DFT results

δ-GaSe | PBE+D4 | ΔEf: -0.5 eV/atom [measured: GaSe (phase not stated): formation enthalpy = -146.4 kJ/mol (298 K)]
HfTiSi2 (space group Pmc21), (010) surface, 15.3 Å film | PBEsol | work function φ: 4.0 eV